1. amorphous-phase InGaZnO4, Zn atom (bonded to 4 O; 3.36 Å from the defect) at an O vacancy holding two H (charge 0; as two H on metals; the missing O was bonded to 1 In and 2 Ga; nearest metals Ga at 2.0 Å, Ga at 2.0 Å, In at 2.4 Å, Zn at 2.9 Å and Zn at 3.0 Å): LAK on r2SCAN geometries (remark: such values missed their lab check; a learned potential made the glass) ⁶⁷Zn quadrupole coupling C_Q (eQV_zz/h) 22.0 MHz